First-principles data

formula, space group, case, functional, remark, "E(q = 0, Req of q = -1) − E(q = 0, Req of q = 0) [eV]", "E(q = -1, Req of q = 0) − E(q = -1, Req of q = -1) [eV]"
monoclinic HfO2, P21/c, "Be on Hf's site, net spin 0 μB at charge 0 and 1 μB at charge -1, in a metastable form at charge -1", HISS, it has rearranged away from the named sites; the same atoms are lower as another defect; a lower electronic state was found; one charge is never the lowest (negative U); such values missed their lab check, 3.83, 4.42